Calculated properties

At the HISS level, interstitial H near the interface of amorphous ZrO2 on amorphous Al2O3 (1.4 Å into the amorphous Al2O3 from interface 2, bonded to 1 O at charge +1, bonded to 1 Zr at charge -1) (remark: one site in one model; shallow levels aren't counted; includes a wider rearrangement of the stack; its depth differs with its charge) shows a stable charge with the Fermi level at the VBM of amorphous ZrO2 of 1 e and a stable charge with the Fermi level at the CBM of amorphous ZrO2 of -1 e.
At the RPBE on rescaled r2SCAN geometries level, N at a vacancy trap on the Ni sublattice of trinickel aluminide in Pm3̄m (N next to 5 Ni, including the vacancy's formation, N taken from N2 gas, removed Ni referred to the pure element) (remark: not checked against measurements; run without spin, though r2SCAN would give the crystal moments) shows a solution energy (without zero-point energy) of 1.31 eV and a solution energy (with zero-point energy from r2SCAN) of 1.35 eV.
At the HSE06 hybrid DFT level, the complex formed by C in an interstitial position and substitutional Sb (Cᵢ–Sb_Si) in diamond cubic silicon in Fd3̄m (net spin 1 μB at charge 0 and 0 μB at charge -1) shows a transition level above valence band (0/-1) of 1.06 eV and a transition level below conduction band (0/-1) of 0.08 eV.
At the LAK on r2SCAN geometries level, a Ga atom (with a share of the trapped electrons; neighbours O at 1.84, 1.84 and 1.89 Å; nearest metal In at 2.74 Å; 1.67 Å from the defect) at an O vacancy with one H 3.6 Å away (charge -1; as H on metal; the missing O was bonded to 3 In; the metals nearest to the vacant site are Ga at 1.7 Å, In at 1.7 Å, In at 2.3 Å, In at 3.1 Å and In at 3.1 Å) in non-crystalline In–Ga–Zn oxide with [In]:[Ga]:[Zn] = 3:1:1 (remark: such values missed their lab check; a learned potential made the glass; it may ionize in a larger cell; metals trap two of the electrons, and in HSE06 such forms are almost never as stable as charge +1) shows a quadrupole coupling C_Q of ⁷¹Ga of 9.6 MHz and a field-gradient asymmetry η of 0.52.
At the HSE06 hybrid DFT level, the complex formed by O in an interstitial position and O substituting for N (Oᵢ–O_N) in beta-silicon nitride (on the N site with 3 Si neighbours at a mean 1.74 Å, net spin 1 μB at charge -2 and 0 μB at charge -3) (remark: one charge is never the lowest (negative U); such energies were too low in their lab check) shows a vertical photoionization energy (electron release from charge -3) of 2.94 eV and a vertical emission energy if radiative (hole capture at charge -3) of 2.83 eV.
According to RPBE on rescaled r2SCAN geometries, interstitial Br in RhAl in Pm-3m (most stable site, Br next to 2 Al and 4 Rh, Br taken from Br2 gas) (remark: not checked against measurements; the small cell strains the interstitial, raising its energy) has a solution energy (without zero-point energy) of 8.82 eV and a solution energy (with zero-point energy from r2SCAN) of 8.85 eV.
According to r2SCAN meta-GGA, an O atom (bonded to 1 In and 2 Ga; 3.19 Å from the defect) at an O vacancy (charge 0; the missing O was bonded to 1 In and 2 Ga; nearest metals Ga at 1.5 Å, In at 1.9 Å, Ga at 2.4 Å, Ga at 3.3 Å and Ga at 3.7 Å) in non-crystalline In–Ga–Zn oxide with [In]:[Ga]:[Zn] = 2:3:1 (remark: not checked against measurements; a learned potential made the glass; with the core hole its sign may differ) has an initial-state O 1s binding-energy shift (relative to its element's mean in the defect-free film) of -0.48 eV and an initial-state O 1s binding-energy shift (relative to the same atom without the defect) of -0.03 eV.
According to binary-encounter-Bethe (BEB) theory on G0W0 levels//ωB97X-D3(BJ), gaseous BHBr (name: bromohydridoboron) (remark: not checked against measurements) has an electron-impact ionization rate coefficient (Maxwellian electrons, kT = 2 eV) of 2.5e-16 m³/s, an electron-impact ionization rate coefficient (Maxwellian electrons, kT = 3 eV) of 1.9e-15 m³/s, an electron-impact ionization rate coefficient (Maxwellian electrons, kT = 5 eV) of 1.1e-14 m³/s and an electron-impact ionization rate coefficient (Maxwellian electrons, kT = 10 eV) of 5.3e-14 m³/s.
At the harmonic transition-state theory on optB88-vdW//rev-vdW-DF2 level, the reaction Mo(PhEt)2* → Mo(PhEt)* + PhEt* on Mo(111) (PhEt: ethylbenzene) (remark: the same calculation in rev-vdW-DF2 missed its lab check on barriers) shows a log10 of the backward rate constant in s⁻¹ (300 °C, per site at unit coverages) of -14.2 and a log10 of the reaction probability per collision from the gas (300 °C) of 0.0.
At the PBEsol on r2SCAN+rVV10 geometries level, a free-standing (-111) film of 6 cation layers cut from monoclinic (P21/c) ZrO2 (bare, doped with 1 Hf for Zr per 44 Å² cell, dopants in the outermost cation layer) (remark: not checked against measurements) shows a solution energy (taking up monoclinic HfO2 and giving off monoclinic ZrO2) of 0.068 eV per Hf and a change on doping in the vacuum-level step (face near the dopants minus far face) of 0.05 eV.
At the r2SCAN meta-GGA level, an O atom (bonded to 4 In; 3.77 Å from the defect) at interstitial H (charge +1; as a hydroxyl; nearest metals Ga at 2.2 Å, Ga at 2.4 Å, Zn at 2.5 Å, In at 3.0 Å and In at 3.0 Å) in non-crystalline In–Ga–Zn oxide with [In]:[Ga]:[Zn] = 3:2:1 (remark: such values missed their lab check; a learned potential made the glass; the sign means little, as η is near 1) shows a quadrupole coupling C_Q of ¹⁷O of 2.43 MHz and a field-gradient asymmetry η of 0.94.
At the DD-RSH-CAM + a hydrogenic model with r2SCAN's band mass level, Br substituting for S (BrS) in ordered GeSe₀.₇₅S₀.₂₅ in P1̄ (an ordered alloy) (remark: this method missed its lab check) shows a transition level above valence band (+1/0) of 1.40 eV and a transition level below conduction band (+1/0) of 0.01 eV.